With r²SCAN+rVV10, we obtain for the polar Pca2₁ phase of ZrO2 with 6.25 cat.% La and 6.25 cat.% Nb (biaxially strained (+2%) (001) film, single Zr28La2Nb2O64 SQS, coherent polarization reversal, O-crossing path through Pbcm (cation planes traversed)) (remark: this method missed its lab check; real films switch at far lower fields) an intrinsic coercive field from the path's steepest slope (forward) of 13.2 MV/cm and an intrinsic coercive field from the path's steepest slope (backward) of 13.1 MV/cm.

Calculations on the polar Pca2₁ phase of Hf0.5Zr0.5O2 with 6.25 cat.% Sc and 3.12 cat.% W (zero stress, one Zr15Hf14Sc2WO64 SQS supercell, coherent switching, oxygen moving across the cation planes, Pbcm pathway) with DFT-LDA (remark: the same calculation in r2SCAN+rVV10 missed its lab check; real films switch at far lower fields) yield an intrinsic coercive field from the path's steepest slope (forward) of 16.4 MV/cm and an intrinsic coercive field from the path's steepest slope (backward) of 16.4 MV/cm.

With r2SCAN meta-GGA, we obtain for polar orthorhombic (Pca21) HfO2 with Y on 6.25% of the cation sites and compensating vacancies on 1.56% of the O sites ((111) film, 0% biaxial strain, Hf30Y2O63 SQS cell, homogeneous polarization switching with polar and spacer layers interchanged) (remark: the same calculation in r2SCAN+rVV10 missed its lab check; real films switch at far lower fields) an intrinsic coercive field from the path's steepest slope (forward) of 14.6 MV/cm and an intrinsic coercive field from the path's steepest slope (backward) of 11.7 MV/cm.

Calculations on polar orthorhombic (Pca21) HfO2 with La on 6.25% of the cation sites and compensating vacancies on 1.56% of the O sites ((111) film at 0% biaxial strain, one quasi-random Hf30La2O63 cell, uniform polarization reversal with the polar and spacer layers swapping roles) with DFT (PBEsol) (remark: the same calculation in r2SCAN+rVV10 missed its lab check; another path to the same state is lower; real films switch at far lower fields) yield an intrinsic coercive field from the path's steepest slope (forward) of 14.1 MV/cm and an intrinsic coercive field from the path's steepest slope (backward) of 7.0 MV/cm.

Calculations on polar orthorhombic (Pca21) HfO2 with Sn on 6.25% of the cation sites ((111) film, 0% biaxial strain, Hf30Sn2O64 SQS cell, homogeneous polarization switching with polar and spacer layers interchanged) with DFT-LDA (remark: the same calculation in r2SCAN+rVV10 missed its lab check; real films switch at far lower fields) yield an intrinsic coercive field from the path's steepest slope (forward) of 17.1 MV/cm and an intrinsic coercive field from the path's steepest slope (backward) of 17.0 MV/cm.

Calculations on wurtzite ZnO:Ge with 2.08% cation-site substitution and 2.08% of cation sites vacant for charge compensation (unstressed, one Zn46GeO48 SQS, uniform polarity inversion across the flat-layer hexagonal state) with DFT-LDA (remark: the same calculation in r2SCAN+rVV10 missed its lab check; real films switch at far lower fields) yield an intrinsic coercive field from the path's steepest slope (forward) of 18.4 MV/cm and an intrinsic coercive field from the path's steepest slope (backward) of 18.3 MV/cm.

With DFT-LDA, we obtain for Y,Ti-codoped polar orthorhombic (Pca2_1) HfO2 with Y on 12.5% and Ti on 6.25% of the cation sites and compensating vacancies on 3.12% of the O sites (at zero stress, one Hf26Y4Ti2O62 SQS realization, spatially uniform switching, roles of polar and spacer layers exchanged) (remark: the same calculation in r2SCAN+rVV10 missed its lab check; the polar phase is strongly distorted; real films switch at far lower fields) an intrinsic coercive field from the path's steepest slope (forward) of 12.2 MV/cm and an intrinsic coercive field from the path's steepest slope (backward) of 5.3 MV/cm.

With r²SCAN+rVV10, we obtain for wurtzite ZnO:In with 8.33% cation-site substitution and 4.17% of cation sites vacant for charge compensation (unstressed, one Zn42In4O48 SQS, uniform polarity inversion across the flat-layer hexagonal state) (remark: this method missed its lab check; real films switch at far lower fields) an intrinsic coercive field from the path's steepest slope (forward) of 11.6 MV/cm and an intrinsic coercive field from the path's steepest slope (backward) of 11.8 MV/cm.

Calculations on calcium- and zirconium-codoped wurtzite AlN, with 8.33% and 8.33% of cation sites occupied, respectively ((0001)-oriented film at +3% epitaxial strain, biaxial, one Al40Ca4Zr4N48 special quasirandom structure, uniform switching through the hexagonal layered (h-BN-type) phase) with DFT (PBEsol) (remark: the same calculation in r2SCAN+rVV10 missed its lab check; real films switch at far lower fields) yield an intrinsic coercive field from the path's steepest slope (forward) of 15.8 MV/cm and an intrinsic coercive field from the path's steepest slope (backward) of 15.4 MV/cm.

With DFT (PBEsol), we obtain for wurtzite Al0.75Sc0.25N with O on 6.25% of the anion sites and compensating vacancies on 2.08% of the cation sites ((0001) film at +3% biaxial strain, one quasi-random Al35Sc12N45O3 cell, uniform polarization reversal through the layered hexagonal structure) (remark: the same calculation in r2SCAN+rVV10 missed its lab check; real films switch at far lower fields) an intrinsic coercive field from the path's steepest slope (forward) of 10.8 MV/cm and an intrinsic coercive field from the path's steepest slope (backward) of 9.6 MV/cm.

With DFT-LDA, we obtain for wurtzite ZnO:Ga with 8.33% cation-site substitution and 4.17% of cation sites vacant for charge compensation (unstressed, one Zn42Ga4O48 SQS, uniform polarity inversion across the flat-layer hexagonal state) (remark: the same calculation in r2SCAN+rVV10 missed its lab check; real films switch at far lower fields) an intrinsic coercive field from the path's steepest slope (forward) of 17.1 MV/cm and an intrinsic coercive field from the path's steepest slope (backward) of 15.7 MV/cm.

Calculations on beryllium- and hafnium-codoped wurtzite GaN, with 12.5% and 12.5% of cation sites occupied, respectively (unstressed, one Ga36Be6Hf6N48 SQS, uniform polarity inversion across the flat-layer hexagonal state) with DFT-LDA (remark: the same calculation in r2SCAN+rVV10 missed its lab check; real films switch at far lower fields) yield an intrinsic coercive field from the path's steepest slope (forward) of 27.2 MV/cm and an intrinsic coercive field from the path's steepest slope (backward) of 27.1 MV/cm.

With r2SCAN meta-GGA, we obtain for polar orthorhombic (Pca21) HfO2 with Nd on 6.25% of the cation sites and compensating vacancies on 1.56% of the O sites ((001) film, 0% biaxial strain, Hf30Nd2O63 SQS cell, homogeneous polarization switching with polar and spacer layers interchanged) (remark: the same calculation in r2SCAN+rVV10 missed its lab check; real films switch at far lower fields) an intrinsic coercive field from the path's steepest slope (forward) of 15.2 MV/cm and an intrinsic coercive field from the path's steepest slope (backward) of 9.8 MV/cm.

Calculations on wurtzite Al0.67Sc0.33N in which Hf replaces 4.17% of the cations and C replaces 4.17% of the anions (unstressed, one Al30Sc16Hf2C2N46 SQS, uniform polarity inversion across the flat-layer hexagonal state) with DFT-LDA (remark: the same calculation in r2SCAN+rVV10 missed its lab check; real films switch at far lower fields) yield an intrinsic coercive field from the path's steepest slope (forward) of 7.2 MV/cm and an intrinsic coercive field from the path's steepest slope (backward) of 6.3 MV/cm.

With r2SCAN meta-GGA, we obtain for wurtzite GaN with Sr on 8.33% of the cation sites and Ge on 8.33% of the cation sites (stress-free, one quasi-random Ga40Sr4Ge4N48 cell, uniform polarization reversal through the layered hexagonal structure) (remark: the same calculation in r2SCAN+rVV10 missed its lab check; real films switch at far lower fields) an intrinsic coercive field from the path's steepest slope (forward) of 44.3 MV/cm and an intrinsic coercive field from the path's steepest slope (backward) of 44.9 MV/cm.

Calculations on wurtzite AlN:Zr with 6.25% cation-site substitution and 2.08% of cation sites vacant for charge compensation ((0001)-oriented film at +2% epitaxial strain, biaxial, one Al44Zr3N48 special quasirandom structure, uniform switching through the hexagonal layered (h-BN-type) phase) with r²SCAN+rVV10 (remark: this method missed its lab check; real films switch at far lower fields) yield an intrinsic coercive field from the path's steepest slope (forward) of 22.0 MV/cm and an intrinsic coercive field from the path's steepest slope (backward) of 22.1 MV/cm.

With r2SCAN meta-GGA, we obtain for polar orthorhombic (Pca21) HfO2 with Sr on 6.25% of the cation sites and compensating vacancies on 3.12% of the O sites (biaxially strained (-2%) (111) film, single Hf30Sr2O62 SQS, coherent polarization reversal, O-crossing path through Pbcm (cation planes traversed)) (remark: the same calculation in r2SCAN+rVV10 missed its lab check; real films switch at far lower fields) an intrinsic coercive field from the path's steepest slope (forward) of 16.7 MV/cm and an intrinsic coercive field from the path's steepest slope (backward) of 19.5 MV/cm.

With r²SCAN+rVV10, we obtain for magnesium- and titanium-codoped wurtzite GaN, with 8.33% and 8.33% of cation sites occupied, respectively ((0001)-oriented film at +2% epitaxial strain, biaxial, one Ga40Mg4Ti4N48 special quasirandom structure, uniform switching through the hexagonal layered (h-BN-type) phase) (remark: this method missed its lab check; real films switch at far lower fields) an intrinsic coercive field from the path's steepest slope (forward) of 28.4 MV/cm and an intrinsic coercive field from the path's steepest slope (backward) of 27.5 MV/cm.

With DFT (PBEsol), we obtain for the polar Pca2₁ phase of HfO2 with 6.25 cat.% Si and 6.25 cat.% Ti (at zero stress, one Hf28Si2Ti2O64 SQS realization, spatially uniform switching, roles of polar and spacer layers exchanged) (remark: the same calculation in r2SCAN+rVV10 missed its lab check; the polar phase is strongly distorted; real films switch at far lower fields) an intrinsic coercive field from the path's steepest slope (forward) of 7.1 MV/cm and an intrinsic coercive field from the path's steepest slope (backward) of 6.1 MV/cm.

Calculations on polar orthorhombic (Pca21) ZrO2 with Ce on 6.25% of the cation sites (biaxially strained (+2%) (001) film, single Zr30Ce2O64 SQS, coherent polarization reversal, O-crossing path through Pbcm (cation planes traversed)) with DFT (PBEsol) (remark: the same calculation in r2SCAN+rVV10 missed its lab check; real films switch at far lower fields) yield an intrinsic coercive field from the path's steepest slope (forward) of 13.7 MV/cm and an intrinsic coercive field from the path's steepest slope (backward) of 13.6 MV/cm.

Calculations on polar orthorhombic (Pca21) Hf0.5Zr0.5O2 with La on 3.12% of the cation sites, Gd on 3.12% of the cation sites and compensating vacancies on 1.56% of the O sites (stress-free, one quasi-random Hf15Zr15LaGdO63 cell, uniform polarization reversal with oxygen crossing the cation planes, through Pbcm) with DFT (PBEsol) (remark: the same calculation in r2SCAN+rVV10 missed its lab check; real films switch at far lower fields) yield an intrinsic coercive field from the path's steepest slope (forward) of 16.6 MV/cm and an intrinsic coercive field from the path's steepest slope (backward) of 16.9 MV/cm.

With r²SCAN+rVV10, we obtain for magnesium- and hafnium-codoped wurtzite AlN, with 16.7% and 16.7% of cation sites occupied, respectively ((0001)-oriented film at +3% epitaxial strain, biaxial, one Al32Mg8Hf8N48 special quasirandom structure, uniform switching through the hexagonal layered (h-BN-type) phase) (remark: this method missed its lab check; real films switch at far lower fields) an intrinsic coercive field from the path's steepest slope (forward) of 11.1 MV/cm and an intrinsic coercive field from the path's steepest slope (backward) of 10.4 MV/cm.

With r2SCAN meta-GGA, we obtain for zinc- and zirconium-codoped wurtzite AlN, with 16.7% and 16.7% of cation sites occupied, respectively ((0001)-oriented film at 0% epitaxial strain, biaxial, one Al32Zn8Zr8N48 special quasirandom structure, uniform switching through the hexagonal layered (h-BN-type) phase) (remark: the same calculation in r2SCAN+rVV10 missed its lab check; real films switch at far lower fields) an intrinsic coercive field from the path's steepest slope (forward) of 27.7 MV/cm and an intrinsic coercive field from the path's steepest slope (backward) of 27.5 MV/cm.

With DFT-LDA, we obtain for hexagonal wurtzite Zn0.67Mg0.33O with 2.08% anion-site Se doping (unstressed, one Zn32Mg16O47Se SQS, uniform polarity inversion across the flat-layer hexagonal state) (remark: the same calculation in r2SCAN+rVV10 missed its lab check; real films switch at far lower fields) an intrinsic coercive field from the path's steepest slope (forward) of 13.2 MV/cm and an intrinsic coercive field from the path's steepest slope (backward) of 12.1 MV/cm.

With DFT (PBEsol), we obtain for the polar Pca2₁ phase of Hf0.5Zr0.5O2 with 6.25 cat.% Y and 6.25 cat.% Ta ((001) film, +2% biaxial strain, Hf14Zr14Y2Ta2O64 SQS cell, homogeneous polarization switching with polar and spacer layers interchanged) (remark: the same calculation in r2SCAN+rVV10 missed its lab check; real films switch at far lower fields) an intrinsic coercive field from the path's steepest slope (forward) of 28.7 MV/cm and an intrinsic coercive field from the path's steepest slope (backward) of 26.0 MV/cm.

With r2SCAN meta-GGA, we obtain for zinc- and hafnium-codoped wurtzite GaN, with 8.33% and 8.33% of cation sites occupied, respectively ((0001)-oriented film at 0% epitaxial strain, biaxial, one Ga40Zn4Hf4N48 special quasirandom structure, uniform switching through the hexagonal layered (h-BN-type) phase) (remark: the same calculation in r2SCAN+rVV10 missed its lab check; real films switch at far lower fields) an intrinsic coercive field from the path's steepest slope (forward) of 36.8 MV/cm and an intrinsic coercive field from the path's steepest slope (backward) of 36.4 MV/cm.

With DFT-LDA, we obtain for magnesium- and zirconium-codoped wurtzite GaN, with 8.33% and 8.33% of cation sites occupied, respectively ((0001)-oriented film at +2% epitaxial strain, biaxial, one Ga40Mg4Zr4N48 special quasirandom structure, uniform switching through the hexagonal layered (h-BN-type) phase) (remark: the same calculation in r2SCAN+rVV10 missed its lab check; real films switch at far lower fields) an intrinsic coercive field from the path's steepest slope (forward) of 28.0 MV/cm and an intrinsic coercive field from the path's steepest slope (backward) of 27.9 MV/cm.

With DFT (PBEsol), we obtain for polar orthorhombic (Pca21) ZrO2 with Mg on 6.25% of the cation sites and W on 6.25% of the cation sites (stress-free, one quasi-random Zr28Mg2W2O64 cell, uniform polarization reversal through the tetragonal structure) (remark: the same calculation in r2SCAN+rVV10 missed its lab check; real films switch at far lower fields) an intrinsic coercive field from the path's steepest slope (forward) of 8.0 MV/cm and an intrinsic coercive field from the path's steepest slope (backward) of 8.4 MV/cm.

Calculations on polar orthorhombic (Pca21) HfO2 with Lu on 6.25% of the cation sites and compensating vacancies on 1.56% of the O sites (biaxially strained (0%) (001) film, single Hf30Lu2O63 SQS, coherent polarization reversal, O-crossing path through Pbcm (cation planes traversed)) with r2SCAN meta-GGA (remark: the same calculation in r2SCAN+rVV10 missed its lab check; real films switch at far lower fields) yield an intrinsic coercive field from the path's steepest slope (forward) of 19.7 MV/cm and an intrinsic coercive field from the path's steepest slope (backward) of 19.6 MV/cm.

Calculations on the polar Pca2₁ phase of ZrO2 with 3.12 cat.% Y and 3.12 cat.% V (zero pressure, single Zr30YVO64 SQS realization, uniform (no nucleation or domain walls) switching through the tetragonal phase) with r2SCAN meta-GGA (remark: the same calculation in r2SCAN+rVV10 missed its lab check; real films switch at far lower fields) yield an intrinsic coercive field from the path's steepest slope (forward) of 7.7 MV/cm and an intrinsic coercive field from the path's steepest slope (backward) of 7.5 MV/cm.

With DFT-LDA, we obtain for polar orthorhombic (Pca21) HfO2 with Li on 6.25% of the cation sites and compensating vacancies on 4.69% of the O sites (zero stress, one Hf30Li2O61 SQS supercell, coherent switching, oxygen moving across the cation planes, Pbcm pathway) (remark: the same calculation in r2SCAN+rVV10 missed its lab check; real films switch at far lower fields) an intrinsic coercive field from the path's steepest slope (forward) of 21.4 MV/cm and an intrinsic coercive field from the path's steepest slope (backward) of 18.9 MV/cm.

With r²SCAN+rVV10, we obtain for La,Y-codoped polar orthorhombic (Pca2_1) HfO2 with La on 3.12% and Y on 3.12% of the cation sites and compensating vacancies on 1.56% of the O sites (at zero stress, one Hf30LaYO63 SQS realization, spatially uniform switching, roles of polar and spacer layers exchanged) (remark: this method missed its lab check; another path to the same state is lower; real films switch at far lower fields) an intrinsic coercive field from the path's steepest slope (forward) of 17.3 MV/cm and an intrinsic coercive field from the path's steepest slope (backward) of 15.2 MV/cm.